* CaZn2O3 (space group P3m1), at 3 GPa: DFT (PBEsol) (remark: without LO-TO splitting) highest optical phonon frequency at Γ 601 cm-1
* Ba3Sr3Zn2CdGe3 (space group Imm2): PET-OMAD-S (machine-learned potential) (remark: without LO-TO splitting) highest optical phonon frequency at Γ 122 cm-1
* Ir4B (space group R-3m): PET-OMAD-S (machine-learned potential) (remark: without LO-TO splitting) highest optical phonon frequency at Γ 716 cm-1
* CuAl6Sb2 (space group P-62m): PET-OMat-S (machine-learned potential) (remark: without LO-TO splitting) highest optical phonon frequency at Γ 284 cm-1
* HfZrIr2Co2Tl2 (space group P-4m2): MACE-MPA-0 (machine-learned potential) (remark: without LO-TO splitting) highest optical phonon frequency at Γ 185 cm-1
* MgCd6S7 (space group R3m): PET-OMAD-S (machine-learned potential) (remark: without LO-TO splitting) highest optical phonon frequency at Γ 361 cm-1
* MgHf3Pt2 (space group P4/mmm): DFT (PBEsol) (remark: without LO-TO splitting) highest optical phonon frequency at Γ 286 cm-1
* NbMo6 (space group Fmmm): DFT (PBEsol) (remark: without LO-TO splitting) highest optical phonon frequency at Γ 262 cm-1
* YIrFeB2 (space group I-4m2): MACE-MPA-0 (machine-learned potential) (remark: without LO-TO splitting) highest optical phonon frequency at Γ 604 cm-1
* Nb8In (space group I4/mmm): HSE06 hybrid DFT (remark: without LO-TO splitting) highest optical phonon frequency at Γ 247 cm-1
* Ga3Al2P4As (space group R3m): GFN1-xTB (tight binding) (remark: without LO-TO splitting) highest optical phonon frequency at Γ 401 cm-1
* YSc2In2N5 (space group I4/mmm): PET-OMat-S (machine-learned potential) (remark: without LO-TO splitting) highest optical phonon frequency at Γ 592 cm-1